crystal; symmetry; system; method; remark; result
Ge; -; Cd_Ge defect, lowest-energy structure taken separately for each charge; HSE06; -; "change in defect formation energy at -1.5% volumetric strain under hydrostatic deformation, charge state 0 77 meV; change in defect formation energy at +1.5% volumetric strain under hydrostatic deformation, charge state 0 -77 meV; formation energy shift for q = 0 under -2% in-plane biaxial strain on (001), energetically preferred orientation -12 meV; E_form(ε = +1%) − E_form(ε = 0), uniaxial σ ∥ [110], q = 0, lowest-energy orientation -80 meV"
hydroxylated monoclinic ZrO₂ (1̄11) facet with 4.5 μ-OH groups per nm²; -; "C atom (bonded to 2 H and 2 C; one of 2 alike) of intact adsorbed tricarbonyl(1,3-cyclohexadiene)ruthenium, at a coverage of 0.75/nm²"; PBEsol ΔSCF on r2SCAN+rVV10 geometries; its lab check passed, but had no case like this; C 1s BE (vs. E_vac of the adsorbate-free surface, one-point calibration to experiment) 290.20 eV
gaseous IrI(CO)2; -; name: dicarbonyliodoiridium; G0W0@ωB97X-D3(BJ)//ωB97X-D3(BJ); not checked against measurements; "negative of the energy of occupied level 7 relative to vacuum, counted from the highest, degenerate levels grouped 12.3 eV; negative of the energy of occupied level 8 relative to vacuum, counted from the highest, degenerate levels grouped 16.3 eV; negative of the energy of occupied level 9 relative to vacuum, counted from the highest, degenerate levels grouped 16.7 eV; negative of the energy of occupied level 10 relative to vacuum, counted from the highest, degenerate levels grouped 17.3 eV; negative of the energy of occupied level 11 relative to vacuum, counted from the highest, degenerate levels grouped 19.6 eV; negative of the energy of occupied level 12 relative to vacuum, counted from the highest, degenerate levels grouped 20.1 eV"
Ir(111) with a quarter monolayer of O adsorbed at fcc hollows in a (2×2) pattern; -; "Br atom (bonded to Ti, and to Ir of the surface; one of 3 alike) of intact adsorbed TiBr4, at a coverage of 0.98/nm²"; RPBE ΔSCF on r2SCAN+rVV10 geometries; "not checked against measurements; at best metastable, as a reacted form is lower; a bond of the surface opens"; ΔBE(Br 3d5/2) vs. Br bonded to Ti in TiBr₄(g) (adsorbate-free surface work function Φ added) -1.87 eV
porous organosilica glass (SiCOH) with Me/Si = 2/3 (simulation cell: Si₂₇C₁₈O₄₅H₅₄); -; one NO molecule, TS geometry at one supercell's bottleneck, centred 2.6 Å from the nearest atom of the empty host, with a closest N–H contact of 2.72 Å; r2SCAN+rVV10; "the glass is a bond-switching model; the search can miss sites where the gas takes an electron or reacts; the top is approximate, as no saddle converged"; "highest harmonic eigenfrequency of the guest with the glass immobilised 1990 1/cm; harmonic vibrational frequency of the guest's 2nd highest mode with the glass atoms frozen 60 1/cm; harmonic wavenumber ν̃ of the 3rd highest guest mode in a rigid glass matrix 50 1/cm"
H-terminated diamond(100)-(2×1), one H per dimer atom, after adsorption of 3.0 HF per nm²; -; 1.01 nm² surface cell; HSE06//r2SCAN+rVV10; "a rebuilt layer, which a real surface needn't reach; r2SCAN+rVV10 missed its lab check on level shifts"; vacuum level shift relative to the unmodified surface, referenced to the electrostatic potential deep in the slab 0.79 eV
ZnInGaO₄; R3m, rhombohedral; Gd_Zn defect, modeled as ordered, q = +1 defects at 1E20/cm³, no phonon scattering by electrons or holes; HSE06 (partly with r2SCAN force constants) + T-matrix and Boltzmann transport; "the same calculation in r2SCAN missed its lab check on dopants that give free carriers; the real, disordered material conducts heat much less well"; "average inverse relaxation time for phonon-defect scattering at 0.5 THz (mass term only) 0.010 ns⁻¹; average inverse relaxation time for phonon-defect scattering at 1 THz (mass term only) 0.21 ns⁻¹; average inverse relaxation time for phonon-defect scattering at 1.5 THz (mass term only) 1.7 ns⁻¹; average inverse relaxation time for phonon-defect scattering at 2 THz (mass term only) 12 ns⁻¹; average inverse relaxation time for phonon-defect scattering at 3 THz (mass term only) 39 ns⁻¹; average inverse relaxation time for phonon-defect scattering at 4 THz (mass term only) 46 ns⁻¹"
gaseous TaCl4(NH2); -; name: amidotetrachlorotantalum; binary-encounter-Bethe (BEB) theory on G0W0 levels//ωB97X-D3(BJ); not checked against measurements; "total electron-impact ionization cross section at 12 eV 0.265 Å²; total electron-impact ionization cross section at 15 eV 2.86 Å²; total electron-impact ionization cross section at 20 eV 8.04 Å²; total electron-impact ionization cross section at 30 eV 14.7 Å²; total electron-impact ionization cross section at 50 eV 19.8 Å²; total electron-impact ionization cross section at 70 eV 20.7 Å²"
amorphous Ga-Zn-O with Ga:Zn = 1:1; -; "O atom (of a hydroxyl; neighbours Ga at 1.85 Å (which has 4 O), Zn at 1.97 Å (4 O); H at 0.984 Å; 0.98 Å from the defect) at interstitial H (charge +1; as a hydroxyl; nearest metals Ga at 2.4 Å, Zn at 2.5 Å, Ga at 2.6 Å, Zn at 3.1 Å and Zn at 3.1 Å), broadening of 1 eV, energy axis shifted so the ZnO peak matches experiment"; r2SCAN with half a core hole; "not checked against measurements; a learned potential made the glass; includes a lasting rearrangement of the glass"; O K-edge peak absorption cross section (single peak) 1.49 Mb
CuAl₂; I4/mcm, tetragonal; C16-type structure, fully relaxed shear deformation in the (110)[001] system; r²SCAN; -; "shear component of the Cauchy stress at an imposed shear strain of 21% 7.17 GPa; shear component of the Cauchy stress at an imposed shear strain of 22.8% 7.71 GPa"
TiSi; Pnma; Ga on Si's site, rich limits set by the pure elements or spontaneous vacancies, ignoring other compounds; PBEsol on r2SCAN geometries; not checked against measurements; "defect formation energy of dissolved Ga, Ti-rich chemical potentials, bulk Ga reference -1.04 eV; defect formation energy of dissolved Ga, Si-rich chemical potentials, bulk Ga reference 0.66 eV"
intergranular Si in bcc W (Σ19 (116)[11̄0] symmetric tilt boundary); -; sitting substitutionally on W positions, solute excess counted as 3.23 solute atoms per nm²; r²SCAN; -; "minimum Si-W distance 2.51 Å; Si solute Bader net charge -0.54 e; Δδ_n (normal expansion, relative to clean GB) -0.27 Å"
clean (001)-oriented monoclinic HfO₂ surface; -; "surface Hf atom (bonded to 5 O and H, and to C of the adsorbate; 0.8 Å below the adsorbate-free surface's top heavy atom) beside intact adsorbed ZnEt2, at a coverage of 0.95/nm²"; r2SCAN+rVV10; the surface is metastable, as it has a lower form; "minimum Hf–O bond length 1.95 Å; d_max(Hf–O) 2.25 Å; d(Hf–H) 2.26 Å; d(Hf–C_ads) 2.90 Å"
GaP; -; Hᵢ–Mg_Ga center, defect charge of 0; r²SCAN; "such values missed their lab check, which had only other elements; one k-point can split like atoms by about 0.3 eV"; "mean initial-state Ga 2p binding energy shift of 3 atoms at 4.1 Å from the defect centre, relative to the pristine crystal -0.08 eV; mean initial-state P 2p binding energy shift of 2 atoms at 4.2 Å from the defect centre, relative to the pristine crystal 0.06 eV; mean initial-state Ga 2p binding energy shift of 2 atoms at 4.3 Å from the defect centre, relative to the pristine crystal -0.07 eV; initial-state P 2p core-level shift ΔE_B with respect to the perfect crystal for the atom at 5.7 Å from the defect centre 0.09 eV"
ZnO; -; Rh_Zn defect, charge 0, spin 3/2, about C3v symmetry, nucleus: Zn with 4 O at 1.96 to 1.98 Å, 3.24 Å from the atom with the most spin, mean of 3 alike; PBEsol on HSE06 geometries; -; "C_Q(⁶⁷Zn) 3.29 MHz; integrated spin magnetization in the atom's Voronoi volume 0.006 electrons"
GaN; -; V_Ga–Mg_Ga center, N↑ − N↓ equivalent to 2 μB at q = -2 and 1 μB at q = -3; HSE06; "the pair isn't bound at some charges; such energies were too low in their lab check"; "E_em^vert (e⁻ capture, initial q = -2) 0.38 eV; Franck-Condon photoionization energy for electron release from charge -3 1.59 eV; E_em for hole capture at q = -3 (vertical, if radiative) 1.62 eV; vertical photoionisation energy for hole release from charge state -2 2.83 eV"
the reaction 4 Ru(Me-amd)2(CO)2(g) + 3 SiCl4(g) + 10 H2(g) → Ru4Si3(s) + 8 CH3NCCH2(g) + 4 C2H4(g) + 8 CO(g) + 12 HCl(g) + 8 NH3(g); -; Me-amd: N,N'-dimethylacetamidinate; rev-vdW-DF2; this method missed its lab check, putting depositions too far uphill; "reaction energy (electronic) 25.03 eV; reaction Gibbs energy at 200 °C with all gaseous species at partial pressures of 1 bar 6.34 eV; reaction Gibbs energy at 300 °C with all gaseous species at partial pressures of 1 bar 2.66 eV; reaction Gibbs energy at 400 °C with all gaseous species at partial pressures of 1 bar -0.98 eV"
Si; -; Hᵢ–Pd_Si center, lowest-energy structure taken separately for each charge; HSE06; the spin is unsure; "(-/0) CTL above the VBM 0.82 eV; pressure coefficient of the (0/-1) transition level relative to the valence band maximum -8 meV/GPa; d(E_C − E_T)/dp, 0/-1 level -10 meV/GPa"
free-standing HfO₂ slab (parent phase: tetragonal P42/nmc, orientation: (101), cation layers: 6); -; indexed on a 3.6 × 3.6 × 5.2 Å cell, with 2 H2O taken up on each face, doped with 2 Al for Hf and 1 O vacancy per 45 Å² cell, dopants in the outermost cation layer at the face with the lower vacuum level before doping; LDA on r2SCAN+rVV10 geometries; "not checked against measurements; includes the doped film's leaving its phase; sensitive to the arrangement of H"; vacuum-level shift on doping at the face where the level was initially higher minus that at the face where it was initially lower 1.69 eV
rearranged form of amorphous Si3N4 with F and NH; -; one impact of a neutral 50 eV Ar atom, incident along the normal, on a line that passes 0.33 Å from H 1.0 Å below the top and 0.78 Å from N 1.8 Å below the top, slab at 0 K; r2SCAN molecular dynamics; "the slab is thin for this impact; one trajectory, not a mean; a learned potential made the glass"; maximum depth d_max of Ar below the topmost host atom (negative above it) 4.64 Å
amorphous indium gallium zinc oxide with an atomic ratio of In:Ga:Zn = 2:1:3; -; Ga atom (bonded to 4 O at 1.84 to 1.91 Å), non-defective cell, melt-quench realization 6; LAK on r2SCAN geometries; "such values missed their lab check; a learned potential made the glass"; nuclear quadrupole coupling constant C_Q of ⁷¹Ga -21.3 MHz
amorphous In-Ga-Zn oxide (In:Ga:Zn = 1:4:1); -; "Ga atom (neighbours O at 1.92, 1.96, 1.98 and 2.01 Å; nearest metal Ga at 2.91 Å; 2.07 Å from the defect) with the most spin in its sphere at an O vacancy holding one H (charge 0; as H on metal; the missing O was bonded to 2 Ga; nearest metals Ga at 1.7 Å, Ga at 2.1 Å, Ga at 2.7 Å, Zn at 2.8 Å and Zn at 3.1 Å)"; LAK on r2SCAN geometries; "a learned potential made the glass; it may ionize in a larger cell; this form is never the stable one in HSE06"; "s-like net spin within the atom's PAW radius 0.079 electrons; spin-up minus spin-down p occupancy of the atom's PAW sphere 0.076 electrons; d contribution to the atomic spin moment inside the PAW sphere 0.012 electrons"
clean Mo(110) + 7.2 S/nm²; -; recoil ejection of S from the surface, sulfur at a depth of 0.01 Å from the slab's highest atom, attached through 4 S–Mo bonds, recoiling perpendicularly outward, 0 K, 0.84 nm² cell; RPBE on r2SCAN geometries; the same calculation in r2SCAN missed its lab check on differences between elements' cohesive energies; unrelaxed removal energy of neutral S (all atoms fixed) 5.33 eV
otherwise Cl-passivated Si(001)-(2 × 1) surface; -; reaction F* + H* → HF(g) (recombinative desorption) at the two atoms of one dimer (Si-F and Ge-H), 2.36 nm² supercell; HSE06-D3(BJ)//r2SCAN+rVV10; its k-points omit Γ, so the gap may be too wide; lowest unoccupied energy level of the product slab with respect to vacuum, without any gaseous by-product -4.82 eV